DFT results

C4H18B2P2 (space group P21/c) by r²SCAN+rVV10 shifted to the HSE06 gap => refractive index at 589 nm (at 46° from a) 1.67, refractive index at 589 nm (at 17° from c) 1.68, refractive index at 589 nm (along b) 1.70
CuMnInTe3 (space group Cm) by r²SCAN+rVV10 shifted to the HSE06 gap => refractive index at 589 nm (along b) 3.26, refractive index at 589 nm (at 9° from c) 3.69, refractive index at 589 nm (nearly perpendicular to the bc plane) 3.74
AlGeHSr (space group P3m1) by r²SCAN shifted to the HSE06 gap => refractive index at 589 nm (across c) 4.35, refractive index at 589 nm (along c) 3.79
AlAs (space group P42/mnm) by r²SCAN shifted to the HSE06 gap => refractive index at 589 nm (across c) 3.08, refractive index at 589 nm (along c) 2.99; vs experimental value: AlAs (zincblende, F-43m): refractive index 3.1 (300 K), refractive index 3.2 (298 K)
C10H13AgO2S2 (space group P-1) by r²SCAN+rVV10 shifted to the HSE06 gap => refractive index at 589 nm (at 31° from b) 1.65, refractive index at 589 nm (at 14° from c) 1.88, refractive index at 589 nm (at 7° from a) 1.93
O7SeTe2 (space group Pmn21) by r²SCAN+rVV10 shifted to the HSE06 gap => refractive index at 589 nm (along a) 2.04, refractive index at 589 nm (along b) 2.09, refractive index at 589 nm (along c) 2.03
O16P3VZn6 (space group P1) by r²SCAN shifted to the HSE06 gap => refractive index at 589 nm (at 52° from c) 1.71, refractive index at 589 nm (at 42° from b) 1.73, refractive index at 589 nm (at 44° from a) 1.76
C5H5AlBr3N (space group P21/c) by r²SCAN+rVV10 shifted to the HSE06 gap => refractive index at 589 nm (at 14° from c) 1.64, refractive index at 589 nm (along b) 1.78, refractive index at 589 nm (at 41° from a) 1.83
PbNi(SeO3)2 (space group Cmc21) by r²SCAN+U shifted to the HSE06 gap => refractive index at 589 nm (along a) 2.10, refractive index at 589 nm (along b) 2.09, refractive index at 589 nm (along c) 1.98
As2F7Rb (space group P1) by r²SCAN shifted to the HSE06 gap => refractive index at 589 nm (at 52° from b) 1.48, refractive index at 589 nm (at 16° from a) 1.50, refractive index at 589 nm (at 24° from c) 1.56
AsCuO4Tl2 (space group P21/c) by r²SCAN shifted to the HSE06 gap => refractive index at 589 nm (along a) 2.26, refractive index at 589 nm (perpendicular to the ab plane) 2.28, refractive index at 589 nm (along b) 2.33
AgIn2LiS4 (space group I-42m) by r²SCAN shifted to the HSE06 gap => refractive index at 589 nm (across c) 2.50, refractive index at 589 nm (along c) 2.51
CeBr2Cl6 (space group C2/c) by r²SCAN+rVV10 shifted to the HSE06 gap => refractive index at 589 nm (perpendicular to the bc plane) 1.93, refractive index at 589 nm (along b) 2.27, refractive index at 589 nm (along c) 2.34
CsBa2Ta3O10 (space group P4/mmm) by r²SCAN shifted to the HSE06 gap => refractive index at 589 nm (across c) 2.02, refractive index at 589 nm (along c) 2.06
CrRb2S4Ti (space group Fddd) by r²SCAN+rVV10 shifted to the HSE06 gap => refractive index at 589 nm (along a) 2.44, refractive index at 589 nm (along b) 1.97, refractive index at 589 nm (along c) 2.23
Ba2LuO6W (space group R-3m) by r²SCAN+U shifted to the HSE06 gap => refractive index at 589 nm (across c) 2.00, refractive index at 589 nm (along c) 2.03